First-principles data

| formula | space group | functional | net magnetic moment [μB/atom] |
|---|---|---|---|
| tetragonal zinc gallium selenide | P-42m | r2SCAN+rVV10 | 0.00 |